Calculated properties

## SeTe₅Ti₃ (No. 146)
optB88-vdW results
computed energy gap: 0.00 eV

## AgK₂O₄Sb (No. 82), +2% (001) biaxial strain
HSE results
computed energy gap: 2.54 eV